At the HSE06 hybrid DFT level, Cd2Sn2S3Te (space group Amm2, #38) (using the Pb2Sn2S3Te cell parameters) shows a computed band gap of 0.00 eV. According to RPA@r²SCAN, NaBiF6 (space group P312) (remark: doubtful: it includes the strain energy of another functional's geometry) has a formation energy of -2.20 eV per atom. According to PET-OMAD-S (machine-learned potential), Ba2Ag2Al (space group Immm) (remark: without LO-TO splitting) has a highest phonon wavenumber at q = 0 (without LO–TO splitting) of 243 cm-1. According to GGA-PBEsol, BaZrAs2O8 (space group C2/m, #12) has a lowest zone-center optical phonon frequency (negative if imaginary) of -26.31 cm-1. According to HSE06 hybrid DFT, thortveitite-type scandium pyrogermanate (space group C2/m, #12) ((100) biaxial strain, ε = +1.5%) has a V/N of 12.6 Å^3/atom. According to HSE06 hybrid DFT, Ag2ZnSiSTe3 (space group Cm) has a V/N of 27.7 Å^3/atom. According to HSE06 hybrid DFT, calcium indate (space group Cmcm, #63) has a computed direct band gap of 3.324 eV. In experiments on CaIn2O4 (Pnma), the band gap is 3.2 eV (powder, approximate, RuO2-loaded photocatalyst). According to r2SCAN meta-GGA, YHfPt4Zn2 (space group P-6m2) has an electrical resistivity at 300 K of 20.9 μΩ-cm. At the GGA-PBEsol level, ZrAu (space group Pmma, #51) shows a V/N of 18.9 Å^3/atom. At the BLYP level, Y3AlN (space group Pm-3m, #221) ((111) biaxial strain, ε = -1.6%) shows a V/N of 22.2 Å^3/atom. At the RPA@r²SCAN level, YScGa2O4Se2 (space group I4mm, #107) shows a formation energy of -2.45 eV per atom. According to evGW0@r²SCAN, CaMg2Te3 (space group Immm, #71) (remark: doubtful: differences from other cells or methods may come from unequal k-meshes, smearings or other settings) has a computed band gap of 1.90 eV.